Calculations on In5Si2 (C2/m) with r²SCAN yield a D_calc of 5.90 g/cm^3, a cohesive energy per atom of 3.03 eV/atom and an electronic DOS g(EF) of 0.31 per eV per atom.

Calculations on PdCu2Sb2 (P-3m1) with r2SCAN+rVV10 yield a D_calc of 8.65 g/cm^3, a signed distance to the hull of all other phases (positive above) of 184 meV/atom, a cohesive energy per atom of 3.69 eV/atom and an electronic DOS g(EF) of 0.38 per eV per atom.

Calculations on (H3O)FeO(AsF6)2 (Pnma) with r2SCAN+U+rVV10 yield a D_calc of 3.43 g/cm^3 and a signed distance to the hull of all other phases (positive above) of 72 meV/atom.

Calculations on CoTiO4 (I41md) with r2SCAN+U yield a D_calc of 4.93 g/cm^3 and a signed distance to the hull of all other phases (positive above) of 153 meV/atom.

With r²SCAN, we obtain for Co2GaB (P-6m2) a D_calc of 8.10 g/cm^3, a cohesive energy per atom of 4.68 eV/atom and an electronic DOS g(EF) of 0.498 per eV per atom.

As measured, NbO2 (tetragonal, I41/a) has a density of 5.9 g/cm³ (theoretical density) and a cohesive energy of 6.9272 eV per atom (0 K). With r²SCAN, we obtain for NbO2 (niobium dioxide) (Pbca) a D_calc of 6.33 g/cm^3, a cohesive energy per atom of 6.78 eV/atom and an electronic DOS g(EF) of 0.115 per eV per atom.

With r²SCAN, we obtain for NiPd3Cu2 (P4/mmm) a D_calc of 10.64 g/cm^3, a signed distance to the hull of all other phases (positive above) of 19 meV/atom, a cohesive energy per atom of 4.19 eV/atom and an electronic DOS g(EF) of 0.58 per eV per atom.

With r²SCAN, we obtain for Li4SeO5 (I4/m) a D_calc of 3.67 g/cm^3, a signed distance to the hull of all other phases (positive above) of 81 meV/atom and a cohesive energy per atom of 3.95 eV/atom.

Calculations on BaSrZrO4 (Cm) with r²SCAN yield a D_calc of 5.62 g/cm^3 and a cohesive energy per atom of 6.37 eV/atom.

Calculations on Y2ZnGeO6 (Pca2_1) with r²SCAN yield a D_calc of 5.43 g/cm^3, a signed distance to the hull of all other phases (positive above) of 28 meV/atom and a cohesive energy per atom of 5.90 eV/atom.

Calculations on GeWTe3 (P2/m) with r2SCAN+rVV10 yield a D_calc of 7.37 g/cm^3, a cohesive energy per atom of 3.91 eV/atom and an electronic DOS g(EF) of 0.163 per eV per atom.

With r²SCAN, we obtain for InZrN (P3m1) (spin polarisation off) a D_calc of 7.27 g/cm^3, a cohesive energy per atom of 5.56 eV/atom and an electronic DOS g(EF) of 0.353 per eV per atom.